First-principles data

r2SCAN+SOC gives Sc substituting for Zr (11-fold site) in Zr6AuBi2 [P31m] (1 in 18) (remark: doubtful: it includes the strain energy of another functional's geometry) a ΔE_sub of -0.19 eV. PBEsol gives the point defect Te(Br) in RbBrCl₂ [R3̄m, no. 166] (1/12 substitution) a ΔE_sub of 1.04 eV. PET-MAD-S 1.6 (machine-learned potential) predicts that the point defect Ga(Au) (site 1 of 2) in YAu₃ [Pmmn, no. 59] (1/24 substitution) has a ΔE_sub of 0.24 eV. r2SCAN gives the point defect Ca(K) in KLaSiS₄ [P2₁, no. 4] (1/4 substitution) a ΔE_sub of 0.80 eV. r2SCAN gives the point defect As(N) in La₄NS₃Cl₃ [P6₃mc, no. 186] (1/4 substitution) (remark: doubtful) a ΔE_sub of 3.62 eV. HSE06 gives As substituting for P (site 1 of 2) in SrV2P4O14 [P-1] (1 in 8) (remark: doubtful: it includes the strain energy of another functional's geometry) a ΔE_sub of 4.28 eV. PBEsol gives the point defect F(O) in a sheet of nickel(IV) oxide (1/24 substitution) a ΔE_sub of -0.59 eV. r2SCAN+SOC predicts that the point defect B(N) (site 2 of 2) in Ta₅CN₄ [P6̄m2, no. 187] (1/16 substitution) has a ΔE_sub of 3.37 eV.